* Ba2SiTeS3 [Cc]: PET-OMat-S (machine-learned potential) transverse speed of sound in a polycrystal 1.862 km/s, elastic Debye temperature 196.1 K
* SrCaPt8B2 [P6/mmm], C substituting for B, 16.7% C: HLE17 density of states within about 0.4 eV of the Fermi level 0.355 states/eV per atom
* Ti3IrRhIn3 [P3], Ru_{Rh}, sublattice concentration 1/6: GGA-PBEsol density of states within about 0.4 eV of the Fermi level 0.587 states/eV per atom
* Hf2RhNiCu2Al2 [P-4m2], Pd_{Rh}, sublattice concentration 1/4: vdW-DF2 density of states within about 0.4 eV of the Fermi level 0.496 states/eV per atom
* IrRh2Zn [I-4m2], (100) surface plane, film 3.8 angstroms in thickness: HSE work function 4.79 eV
* TiAl3-type Pd3In [I4/mmm], Sn substituting for Pd (site 2 of 2), 1 in 24: PET-OMat-S (machine-learned potential) substitution energy 0.17 eV
* Au3Ag7 [P-1], Pt substituting for Au (next to 10 Ag and 2 Au), 1 in 9: HSE substitution energy 0.03 eV
* Ba2Si [Pnma], (001) surface plane, film 5.0 angstroms in thickness: PET-OMat-S (machine-learned potential) surface energy 0.25 J/m2
* AcScO3 [Imma], Sr_{Ac}, sublattice concentration 1/8: PET-OMat-S (machine-learned potential) substitution energy 2.41 eV
* Zr8C3N2 [C2/m], (110) surface, 16.7 Å film: HSE computed band gap 0.00 eV
* Cs3TeO3F3 [R3], S substituting for F, 1 in 9: GGA-PBEsol net spin moment of the cell 1 μB, largest spin moment on one atom 0.435 μB
* Hf3Au2Al [Fd-3m], Cd substituting for Au, 1 in 8: HSE (remark: doubtful: it includes the strain energy of another functional's geometry) substitution energy 1.31 eV